## cobalt disilicide (Fm$\bar{3}$m), Si_Co-V_Co pair
DFT (PBEsol) results
remark: the same calculation in r2SCAN missed its lab check on diffusion in compounds
effective formation energy at 300 °C and exact stoichiometry: 1.38 eV

## the reaction hfac* + N2H4* → Hhfac* + NH2NH* on Ir(211), Hhfac: hexafluoroacetylacetone (enol), hfac: hexafluoroacetylacetonate
RPBE//rev-vdW-DF2 results
remark: not checked against measurements
reaction energy at infinite separation of the adsorbed species: 0.16 eV

## isolated neutral V–Xe diatomic system, lowest electronic state found, relative to the separate atoms
scalar-relativistic CCSD(T) results
remark: not checked against measurements
interatomic potential energy U(r) at r = 1.5 Å: 27.27 eV
interatomic potential energy U(r) at r = 1.6 Å: 19.02 eV
interatomic potential energy U(r) at r = 1.8 Å: 9.225 eV
interatomic potential energy U(r) at r = 2 Å: 4.419 eV
interatomic potential energy U(r) at r = 2.2 Å: 2.117 eV
interatomic potential energy U(r) at r = 2.4 Å: 1.063 eV

## (11$\bar{2}$0) 180° domain wall in wurtzite MgTe, the armchair inversion boundary, at -3% biaxial strain across the polar axis
r²SCAN+rVV10 results
remark: this method missed its lab check
domain-wall expansion (wall-normal): 10 pm